Simulation summary

Formula	Symmetry	Method	Remark	Calculated onset energy in excess of the band gap Eg [eV]	Optical absorption edge at 10 μm⁻¹ (direct transitions only) [eV]	Direct optical absorption coefficient α at λ = 589 nm [per μm]	Theoretical maximum power conversion efficiency of a 0.5 μm thick solar cell from direct absorption [%]
SrGeS2	Pmc21	r2SCAN shifted to the HSE06 gap	-	0.05	1.95	15	31.2
Cu2CdGeTe3Se	Cm	r2SCAN+rVV10 shifted to the HSE06 gap	-	0.13	1.54	31	19.5
LiBaBiS3	P21/m	r2SCAN+rVV10 shifted to the HSE06 gap	-	0.18	3.33	0.00	9.0
brackebuschite (Pb2MnV2O8(OH))	-	r2SCAN+U shifted to the HSE06 gap	-	0.73	4.57	0.00	2.5
W2Se3S	P-6m2	r2SCAN+rVV10 shifted to the HSE06 gap	-	0.94	2.18	6.8	10.6
C30H32Cl2Cu2N6O2S2	#12	r2SCAN+rVV10 shifted to the HSE06 gap	-	0.06	2.67	0.00	10.3
Bi2S3	#12	r2SCAN+rVV10 shifted to the HSE06 gap	-	0.63	2.32	5.0	18.0
LiGeSbSe3	#156	r2SCAN shifted to the HSE06 gap	-	0.18	1.75	30	27.4
CuMnAu2O6	#15	r2SCAN+U shifted to the HSE06 gap	-	0.10	1.18	21	29.3
NiAu2(NH3)2(CN)4	#15	r2SCAN+rVV10 shifted to the HSE06 gap	-	0.00	2.28	0.00	18.5
KCoNpCl6	P312	r2SCAN+U+rVV10 shifted to the HSE06 gap	-	0.02	4.82	0.00	4.0
Rb2TlBiO4	#82	r2SCAN shifted to the HSE06 gap+SOC	-	0.48	2.19	0.00	14.5
Cs4K2BiP	#187	r2SCAN+rVV10 shifted to the HSE06 gap	-	0.38	1.62	34	13.5
AgMgF6	#163	r2SCAN shifted to the HSE06 gap	-	0.08	2.52	0.00	13.8
TlBa2PrCu2O7	#123	r2SCAN shifted to the HSE06 gap	4f levels left out	0.00	2.94	0.00	13.9
CuPuSnS3	#11	r2SCAN shifted to the HSE06 gap	-	0.11	2.15	8.2	25.4
Cs5RuO4F2	#38	r2SCAN+rVV10 shifted to the HSE06 gap	-	0.97	3.16	0.00	5.9
Tl3MoBr7	#8	r2SCAN+U+rVV10 shifted to the HSE06 gap	-	0.04	0.65	7.6	2.8
LaBi3S6	#11	r2SCAN shifted to the HSE06 gap+SOC	-	0.18	2.10	10	26.7
Ni3Sn2V(PO4)6	#146	r2SCAN+U shifted to the HSE06 gap	-	0.11	3.41	0.00	5.9
DyUSe4	C2/m	r2SCAN+rVV10 shifted to the HSE06 gap	4f levels left out	0.16	2.28	4.9	23.5
Sb2Te3	#12	r2SCAN+rVV10 shifted to the HSE06 gap	-	0.18	1.17	87	13.9
BaMnRuO6	#149	r2SCAN+U shifted to the HSE06 gap	-	0.03	1.36	11	28.8
CsFe2AuBr8	#12	r2SCAN+U+rVV10 shifted to the HSE06 gap	-	0.07	2.37	0.00	17.6